Calculated properties

Ga7P4Sb3 (No. 160) by MVS -> theoretical Eg^dir 0.375 eV